## gas-phase reaction PbCl3 → PbCl2 + Cl
a collision-limit estimate on ωB97M(2)//PBE0-D3(BJ) results
remark: not checked against measurements
upper-limit estimate of log10(k_∞ / s⁻¹) at T = 200 °C: 5.4
upper-limit estimate of log10(k_∞ / s⁻¹) at T = 300 °C: 7.3
upper-limit estimate of log10(k_∞ / s⁻¹) at T = 400 °C: 8.7

## gas-phase reaction Si(tBu)4 → Si(tBu)3 + tBu
a collision-limit estimate on ωB97M-V//PBE0-D3(BJ) results
remark: not checked against measurements
upper-limit estimate of log10(k_∞ / s⁻¹) at T = 200 °C: -10.4
upper-limit estimate of log10(k_∞ / s⁻¹) at T = 300 °C: -4.7
upper-limit estimate of log10(k_∞ / s⁻¹) at T = 400 °C: -0.7

## gas-phase reaction [V(NH2)4]2 → 2 V(NH2)4
a collision-limit estimate on ωB97M-V//PBE0-D3(BJ) results
remark: not checked against measurements; spin-contaminated; a ground state's spin is unsure; at the collision or kT/h limit
upper-limit estimate of log10(k_∞ / s⁻¹) at T = 300 °C: 13.1
upper-limit estimate of log10(k_∞ / s⁻¹) at T = 400 °C: 13.1

## gas-phase reaction PbI4 → PbI3 + I
a collision-limit estimate on ωB97M(2)//PBE0-D3(BJ) results
remark: not checked against measurements
upper-limit estimate of log10(k_∞ / s⁻¹) at T = 200 °C: 0.4
upper-limit estimate of log10(k_∞ / s⁻¹) at T = 300 °C: 3.5
upper-limit estimate of log10(k_∞ / s⁻¹) at T = 400 °C: 5.6